Simulation summary

Task: estimate the DFT (r2SCAN) result for an O atom (bonded to 2 In and 2 Zn; 3.52 Å from the defect) at an O vacancy (charge 0; the missing O was bonded to 1 In, 2 Ga and 1 Zn; nearest metals Zn at 1.7 Å, Ga at 1.8 Å, Ga at 1.9 Å, In at 2.5 Å and Zn at 3.7 Å) in InGaZnO4 (amorphous, low density, 5.24 g/cm³) (remark: such values missed their lab check; a learned potential made the glass).
Answer: C_Q (e²qQ/h) of ¹⁷O -3.36 MHz and EFG asymmetry parameter η 0.86